Computed values

compound, symmetry, functional, volume per atom [Å3/atom]
ScGaAl2O6, C2/c, r2SCAN, 10.6